r2SCAN+rVV10//rev-vdW-DF2 gives the elementary step CH3NCH* + O* → CH3NC* + OH* on Mo(111) (remark: the same calculation in rev-vdW-DF2 missed its lab check) an Ea relative to separately adsorbed reactants of 0.84 eV. r2SCAN+rVV10//rev-vdW-DF2 predicts that the reaction NH2* + O* → NH* + OH* on Ir(211) (remark: the same calculation in rev-vdW-DF2 missed its lab check; the barrier may be too low, as DFT didn't follow the whole path; a much lower path may exist) has an Ea relative to separately adsorbed reactants of 1.85 eV. r2SCAN+rVV10//rev-vdW-DF2 predicts that the surface reaction TaHI4* + H* → TaI4* + H2* on the Al-terminated Al3Ta(110) surface (remark: the same calculation in rev-vdW-DF2 missed its lab check) has an Ea relative to separately adsorbed reactants of 1.28 eV. rev-vdW-DF2 gives cyclo[CH2CHCHCHCH2CHCHCH]* + O* → cyclo[CCHCH2CHCHCHCH2CH]* + OH* on Rh(111) (remark: this method missed its lab check) an Ea relative to separately adsorbed reactants of 1.54 eV. rev-vdW-DF2 predicts that the elementary step CHNC(CH3)NC* + O* → CNC(CH3)NC* + OH* on Ru(0001) (remark: this method missed its lab check) has an Ea relative to separately adsorbed reactants of 1.65 eV. rev-vdW-DF2 gives the reaction TiCl4* + SiI3* → TiCl3* + SiClI3* on Si-terminated C49-TiSi2(021) (axes a < c < b) (remark: this method missed its lab check; the surface itself rearranges; an adsorbate has partly split; close to its periodic image, so may depend on the cell's size; DFT didn't follow the whole path) an Ea relative to separately adsorbed reactants of 0.26 eV. optB88-vdW//rev-vdW-DF2 predicts that the reaction TiCpCl3* + Al* → TiCpCl2* + AlCl* on Al-terminated γ-TiAl(110) (remark: the same calculation in rev-vdW-DF2 missed its lab check) has an Ea relative to separately adsorbed reactants of 0.23 eV. optB88-vdW//rev-vdW-DF2 gives the reaction MoO2Br2* + Si* → MoO2Br* + SiBr* on Si-terminated tetragonal MoSi2(112) precovered with 12.1 O per nm² (cell cross-section 1.24 nm^2) (remark: the same calculation in rev-vdW-DF2 missed its lab check on clean surfaces' barriers; the surface itself rearranges; the layer rearranges into a higher form than its reference, and a lower one may exist; it may split as it lands; the layer has a lower arrangement that the search missed; the barrier may be too high, as the path starts above the reactants' lowest state; the saddle has no imaginary mode on a rigid slab; may include a further rebuilding of the surface) an Ea relative to separately adsorbed reactants of 2.85 eV.